Computed values

clean W(110), surface W atom (bonded to 10 W, and to O of the adsorbate; 0.1 Å above the adsorbate-free surface's top heavy atom) beside intact adsorbed H2O2, adsorbed at an areal density of 0.88/nm² by PBEsol ΔSCF on r2SCAN+rVV10 geometries (remark: its lab check passed, but had no case like this; at best metastable, as a reacted form is lower) => E_B(W 4f7/2) (E_F = 0, calibrated to one experimental line) 31.40 eV, W 4f7/2 BE shift from the substrate signal 0.01 eV
amorphous Ga-Zn mixed oxide with a molar Ga-to-Zn ratio of 5:1, Ga atom (with a share of the trapped electrons; neighbours O at 1.88, 1.95, 2.03 and 2.09 Å; nearest metal Ga at 2.41 Å; 2.56 Å from the defect) at interstitial H (charge -1; as a hydroxyl; nearest metals Ga at 2.4 Å, Ga at 2.6 Å, Ga at 2.7 Å, Zn at 3.0 Å and Ga at 3.2 Å) by DFT-r2SCAN (remark: a learned potential made the glass; metals trap two of the electrons) => increase in s-electron count within the atomic sphere relative to the same atom without the defect 0.05
4H-SiC, silicon-on-carbon antisite defect adjacent to substitutional titanium on the silicon site (Si_C–Ti_Si), 4H polytype, charge +3, Cs symmetry, local vibrational mode: the 2nd highest of 6, mostly of atoms other than the defect's Si, in a phonon gap by PBEsol at r2SCAN's lattice (remark: its lab check passed, but had no case like this; the ground state's spin is unsure) => harmonic frequency ω 703 cm-1
3C-SiC crystal (F-43m) with 1.5×10²¹ zinc atoms per cubic centimeter incorporated on 3.12% of its carbon sites, periodic dopants in the neutral charge state, lattice vectors of the r2SCAN-relaxed undoped host, spin-orbit effects omitted by DFT-r2SCAN (remark: not checked against measurements; the valence band edge is ill-defined) => calculated centre of gravity of the minority-spin impurity band in the band gap above the top of the valence band 1.58 eV, calculated lower edge of the minority-spin impurity band in the gap relative to the VBM 1.45 eV, calculated energy from the top of the valence band to the top of the minority-spin impurity band within the bandgap 1.88 eV, occupancy of the minority-spin in-gap impurity band 90 %, degree of localisation on Zn of the minority-spin impurity band in the gap 27 %, total projected weight on Zn's neighbors of the in-gap impurity states in the minority spin channel 30 %